Simulation summary

thermal ALD of TiSi2 on Si-terminated C54-TiSi2(111) from Ti(N(CH3)2)2Cl2, then Si2Cl6, then H2, doses: 10 Pa for 2 s then 100 Pa for 10 s then 100 Pa for 10 s, with 5 s purges / a mean-field microkinetic model on optB88-vdW//rev-vdW-DF2 (worse than guessing on published processes) (remark: this model missed its lab check; growth from the precursor alone may be false; the model has no sink for the precursor's carbon, so any that stays limits growth; saturation is unsure, as dense layers rebuild the surface; no growth of TiSi2, with solid C favoured; that may be false, as this functional puts deposition too far uphill; not yet steady) / net Si growth per cycle (200 °C) -0.0078 atoms/nm² / net Ti growth per cycle (200 °C) 0.00 atoms/nm²